ordered ZnGa1.5Al0.25In1.25 (#12); r²SCAN (remark: doubtful: the cell and its end members may not have kept one structure); excess enthalpy over a mechanical mixture of Immm Zn2Ga3Al3 and Immm Zn2Ga3In3 26.94 meV atom⁻¹
Zn2Ga3AlIn2 (C2/m); r²SCAN (remark: doubtful: the cell and its end members may not have kept one structure); excess enthalpy over a mechanical mixture of Immm Zn2Ga3Al3 and Immm Zn2Ga3In3 40.73 meV atom⁻¹